Sb replacing Hf (site 1 of 2) in trigonal Hf2MoSiC4 (P3m1) (1-in-8 replacement) was studied in LDA (remark: doubtful: it includes the strain energy of another functional's geometry), where its substitution energy equals 3.96 eV.
Mn replacing Ni (site 1 of 2) in monoclinic Pt2Ni3 (C2/m) (1-in-18 replacement) was studied in MACE-MPA-0 (machine-learned potential), where its substitution energy equals -0.77 eV.
Vanadium replacing Nb in cubic niobium(IV) diphosphate (NbP2O7) (Pa-3) (1-in-4 replacement) was studied in LDA (remark: doubtful: it includes the strain energy of another functional's geometry), where its substitution energy equals -0.36 eV.
Within PBEsol+D3(BJ), Ag replacing Mg (site 2 of 2) in trigonal Mg4GeSnO8 (P3m1) (1-in-8 replacement) (remark: doubtful: it includes the strain energy of another functional's geometry) is found to have a substitution energy of 6.49 eV.
Ti substituting for Nb in NaNbO3 (R3c) (1 in 8) was studied in PBE (remark: doubtful: it includes the strain energy of another functional's geometry), where its substitution energy equals 1.39 eV.
Pt substituting for Fe in C15 HfFe2 (Fd-3m) (1 in 16) was studied in PBE, where its substitution energy equals -0.83 eV.
Within r²SCAN, Ge replacing In (next to 3 As and 1 Sb) in trigonal InAlSbAs (P3m1) (1-in-9 replacement) (remark: doubtful) is found to have a substitution energy of 1.34 eV.
Ga replacing Zn (site 4 of 4) in trigonal MgCdZn4O6 (P3m1) (1-in-12 replacement) was studied in PBE, where its substitution energy equals -0.62 eV.
Ag replacing In in cubic PdIn (Pm-3m) (1-in-16 replacement) was studied in PBE (remark: doubtful: it includes the strain energy of another functional's geometry), where its substitution energy equals 0.23 eV.
Bi replacing Ge in rhombohedral Si2GeSn (R3m) (1-in-7 replacement) was studied in LAK (remark: doubtful: it includes the strain energy of another functional's geometry), where its substitution energy equals 1.78 eV.
Within r²SCAN+D4, N substituting for O in Gd2O3 (Ia-3) (1 in 24) (remark: doubtful: it includes the strain energy of another functional's geometry) is found to have a substitution energy of 5.74 eV.
Within LDA, Te replacing P (site 1 of 2) in trigonal In3P2Sb (P3m1) (1-in-8 replacement) (remark: doubtful) is found to have a substitution energy of 0.26 eV.
Sn substituting for Ga in ScGaAl2O6 (R3) (1 in 4) was studied in MACE-MPA-0 (machine-learned potential), where its substitution energy equals 1.43 eV.
Pb replacing Ag in rock-salt silver monochloride (Fm-3m) (1-in-16 replacement) was studied in TPSS (remark: doubtful: it includes the strain energy of another functional's geometry), where its substitution energy equals -0.01 eV.
I replacing Te (next to 3 Sc) in trigonal Sc2Ge2Te5 (P-3m1) (1-in-20 replacement) was studied in SevenNet-l3i5 (machine-learned potential) (remark: doubtful: it includes the strain energy of another functional's geometry), where its substitution energy equals -0.63 eV.
Within PBE, In substituting for Tl in LiPd2Tl (I4/mmm) (1 in 8) is found to have a substitution energy of -0.82 eV.
In replacing Ge in trigonal GeSi11 (P3m1) (1-in-4 replacement) was studied in MACE-MPA-0 (machine-learned potential), where its substitution energy equals 1.16 eV.
Within r²SCAN, Ga replacing In in tetragonal Li2InAlS4 (I-4) (1-in-4 replacement) (remark: doubtful: it includes the strain energy of another functional's geometry) is found to have a substitution energy of -0.16 eV.
Within PET-OMat-S (machine-learned potential), Sb replacing Ta in trigonal TaNbSSe3 (P3m1) (1-in-4 replacement) (remark: doubtful: it includes the strain energy of another functional's geometry) is found to have a substitution energy of 3.44 eV.
B replacing Si (site 1 of 3) in tetragonal GeSi9 (I-4) (1-in-27 replacement) was studied in SCAN (remark: doubtful: it includes the strain energy of another functional's geometry), where its substitution energy equals 0.91 eV.
Within SevenNet-0 (machine-learned potential), Si replacing Sb (next to 1 B) in monoclinic In3B2AlSb6 (P2) (1-in-12 replacement) is found to have a substitution energy of 0.38 eV.
Within PBE, Sb replacing Nb in tetragonal HfNbO4 (P-4m2) (1-in-4 replacement) (remark: doubtful: it includes the strain energy of another functional's geometry) is found to have a substitution energy of 2.01 eV.
Within PET-OMat-S (machine-learned potential), Ag replacing Pd (site 2 of 3) in orthorhombic SrZrPd4Ga4 (Cmm2) (1-in-12 replacement) is found to have a substitution energy of 1.14 eV.
Hg replacing In in corundum-type diindium trioxide (R-3c) (1-in-12 replacement) was studied in PBE+D3(BJ) (remark: doubtful: it includes the strain energy of another functional's geometry), where its substitution energy equals 3.99 eV.
Within PBEsol, Hg replacing Ga (site 1 of 5) in trigonal InGa5N6 (P3m1) (1-in-15 replacement) is found to have a substitution energy of 4.50 eV.
Within PBEsol, Pb replacing Ga in trigonal In3GaN4 (P3m1) (1-in-4 replacement) (remark: doubtful) is found to have a substitution energy of 2.34 eV.
Within r²SCAN+D3(BJ), O replacing N (next to 3 Hf and 3 Nb) in hexagonal Hf3ZrNb4N8 (P-6m2) (1-in-16 replacement) is found to have a substitution energy of -1.14 eV.
Within r²SCAN, Ga replacing Sn in rhombohedral PbSnSSe (R3m) (1-in-7 replacement) (remark: doubtful) is found to have a substitution energy of 0.31 eV.
Within PBEsol+D3, Ge replacing In in a sheet of InGa3Se4 (1-in-4 replacement) (remark: doubtful: it includes the strain energy of another functional's geometry) is found to have a substitution energy of 1.35 eV.
Ni replacing Au in hexagonal AuAg3 (P6_3/mmc) (1-in-6 replacement) was studied in PET-OMat-S (machine-learned potential), where its substitution energy equals 1.01 eV.
Within PET-OMat-S (machine-learned potential), Pb replacing Cu in rhombohedral copper gallium ditelluride (CuGaTe2) (R3m) (1-in-7 replacement) is found to have a substitution energy of 0.82 eV.
Within PBEsol, Si substituting for Al (site 2 of 2) in InGaAl2O6 (R3) (1 in 8) is found to have a substitution energy of 2.80 eV.